Within DFT (PBE), CoMn3Si4 (R3, no. 146) (uniaxial strain ε = -2% along [0001]) is found to have a mean lateral strain ε_lat of 0.477 %.
Within DFT (PBE), W3KO9 (P6mm, no. 183) (uniaxial strain ε = +1.6% along [0001]) is found to have a mean lateral strain ε_lat of -0.114 %.
Within DFT (PBE), Ru3LaSi2 (P6/mmm, no. 191) (uniaxial strain ε = -1.5% along [0001]) is found to have a mean lateral strain ε_lat of 0.739 %.
SnNCl (P3m1, no. 156) (uniaxial strain ε = -1% along [1-100]) was studied in PBE+D3(BJ), where its mean lateral strain ε_lat equals 0.430 %.
LiNaCs4Sb2Cl12 (I4/mmm, no. 139) (uniaxial strain ε = -2% along [001]) was studied in DFT (PBEsol), where its mean lateral strain ε_lat equals 0.502 %.
Cu2Au (I4/mmm, no. 139) (uniaxial strain ε = +0.5% along [110]) was studied in DFT (PBEsol), where its mean lateral strain ε_lat equals -0.169 %.
Zr3HfN4 (R-3m, no. 166) (uniaxial strain ε = -0.75% along [0001]) was studied in DFT (PBEsol), where its mean lateral strain ε_lat equals 0.224 %.
Al3NPSb (P3m1, no. 156) (uniaxial strain ε = +3% along [11-20]) was studied in DFT (PBEsol), where its mean lateral strain ε_lat equals -0.788 %.
Sn4GeSe10 (P-3m1, no. 164) (uniaxial strain ε = +1.2% along [1-100]) was studied in PBE+D3(BJ), where its mean lateral strain ε_lat equals -0.406 %.
Within DFT (PBEsol), dichromium triselenide (R-3, no. 148) (uniaxial strain ε = +2.25% along [0001]) is found to have a mean lateral strain ε_lat of -0.620 %.
Within DFT (PBE), MnOsPtGa (R3m) (+1.5% uniaxial strain along [0001]) is found to have a mean lateral strain ε_lat of -0.389 %.
Within DFT (PBEsol), Sr3HfTiO7 (I4mm) (+1.5% uniaxial strain along [001]) is found to have a mean lateral strain ε_lat of -0.314 %.
Within PBE+D3(BJ), VTiCl6 (P-31m, no. 162) (uniaxial strain ε = +1.6% along [0001]) is found to have a mean lateral strain ε_lat of -0.242 %.
Within DFT (PBEsol), wurtzite cadmium telluride (uniaxial strain ε = +1% along [1-100]) is found to have a mean lateral strain ε_lat of -0.338 %.
GaBP2 (P3m1, no. 156) (uniaxial strain ε = +2% along [0001]) was studied in DFT (PBE), where its mean lateral strain ε_lat equals -0.255 %.
AgLiTaNbO6 (R3) (+1% uniaxial strain along [0001]) was studied in DFT (PBE), where its mean lateral strain ε_lat equals -0.252 %.
NbTiAlO6 (P42nm, no. 102) (uniaxial strain ε = +2% along [110]) was studied in DFT (PBEsol), where its mean lateral strain ε_lat equals -0.251 %.
Within DFT (r2SCAN), YScIn2N4 (R-3m) (-3% uniaxial strain along [11-20]) is found to have a mean lateral strain ε_lat of 0.798 %.
Within DFT (PBE), Al2Ga2Sc3LuO12 (R3, no. 146) (uniaxial strain ε = -1.2% along [0001]) is found to have a mean lateral strain ε_lat of 0.225 %.
hcp iron (P63/mmc, no. 194) (uniaxial strain ε = +3% along [11-20]) was studied in DFT (PBE) (remark: doubtful), where its mean lateral strain ε_lat equals -0.661 %.
VRuBa2O6 (P4/mmm, no. 123) (uniaxial strain ε = +1% along [110]) was studied in DFT (PBE), where its mean lateral strain ε_lat equals -0.223 %.
Within DFT (PBEsol), Al2PAs (P3m1, no. 156) (uniaxial strain ε = -1.6% along [0001]) is found to have a mean lateral strain ε_lat of 0.344 %.
Within DFT (PBEsol), ZrTi3O8 (P-4m2) (-1.5% uniaxial strain along [110]) is found to have a mean lateral strain ε_lat of 0.637 %.
Within DFT-LDA, rubidium graphite (P6/mmm, no. 191) (uniaxial strain ε = -2% along [0001]) is found to have a mean lateral strain ε_lat of 0.044 %.